Calculated properties

- CoReB4 in Pmma: DFT-PBEsol volumetric mass density 9.59 g/cm³, D(E_F) 0.28 per eV per atom
- Mg4As2Te in R-3m: DFT (r2SCAN) volumetric mass density 3.26 g/cm³, energy above the convex hull of competing phases 167 meV per atom, E_coh per atom 2.82 eV per atom
- ordered Mg0.5Hg0.5GeP2 in I-4: r2SCAN+rVV10 volumetric mass density 4.67 g/cm³, energy above the convex hull of competing phases 48 meV per atom, E_coh per atom 3.31 eV per atom
- Ir4Cu3O12 in Im-3: DFT (r2SCAN) volumetric mass density 9.55 g/cm³, energy above the convex hull of competing phases 72 meV per atom, E_coh per atom 4.70 eV per atom, D(E_F) 0.69 per eV per atom